Within PET-OMat-S (machine-learned potential), AgCdScSe3 (Cm) is found to have a Hill shear modulus of 8.78 GPa, an E_Hill of 24.75 GPa, a Poisson's ratio νH in the Hill approximation of 0.410, a longitudinal wave speed cL in a polycrystal of 3.451 km/s, a shear sound speed (polycrystalline) of 1.349 km/s and a Debye temperature derived from elastic moduli of 148.5 K.
In2AsPSe6Te2 (P1) was studied in PET-OMat-S (machine-learned potential), where its Hill shear modulus equals 6.95 GPa, its E_Hill equals 17.62 GPa, its Poisson's ratio νH in the Hill approximation equals 0.268, its longitudinal wave speed cL in a polycrystal equals 2.190 km/s, its shear sound speed (polycrystalline) equals 1.232 km/s and its Debye temperature derived from elastic moduli equals 128.3 K.
Within PET-OMAD-S (machine-learned potential), SnPb5Si2 (I-4) is found to have a Hill shear modulus of 15.96 GPa, an E_Hill of 41.85 GPa, a C11 of 51.58 GPa, a C12 of 29.42 GPa, a C13 of 30.28 GPa and a C33 of 49.31 GPa.
Ta4Nb3W (P4/mmm) was studied in PET-OMat-S (machine-learned potential), where its Hill shear modulus equals 26.62 GPa, its E_Hill equals 76.30 GPa, its C11 equals 249.2 GPa, its C12 equals 164.3 GPa, its C13 equals 158.1 GPa and its C33 equals 246.8 GPa.